DFT results

monoclinic InBi4SbTe9 in Cm, No. 8, nanosheet, 2L by HSE06+D3(BJ) → computed E_g (direct) 0.855 eV
InN in F-43m, (110) surface, 14.1 Å film by vdW-DF-cx → computed E_g (direct) 0.322 eV; vs measured: bulk InN (zincblende, F-43m): band gap = 0.61 eV (direct)
tetragonal Mg3H2Cl4 in I4/mmm, No. 139 by HSE06@PBE → computed E_g (direct) 5.221 eV
hexagonal MoSeTe in P63mc, No. 186 by DFT-LDA → computed E_g (direct) 1.338 eV
ordered Sc0.5Al0.5N, thin film exposing the (11-20) face, approximately 9 Å thick, {110} in cubic notation by hybrid DFT (HSE06) → computed E_g (direct) 2.507 eV
tetragonal Zn2SO(110) in P4/mmm, No. 123, slab thickness = 7.1 Å by revPBE → computed E_g (direct) 1.514 eV
CdO, thin film exposing the (110) face, slab thickness of about 9 Å by HSE06@PBE → computed E_g (direct) 1.391 eV
cubic CdSe(110) in F-43m, No. 216, slab thickness = 8.6 Å by HSE06@PBE → computed E_g (direct) 2.150 eV; vs measured: bulk CdSe (zincblende, F-43m): band gap = 1.7 eV (300 K)